gaseous MoHF3⁻, quartet, anion of: trifluorohydridomolybdenum; ωB97X-D3(BJ); ZPE: 0.286 eV; min. harmonic vib. freq.: 79 cm^-1; max. harmonic vib. freq.: 1773 cm^-1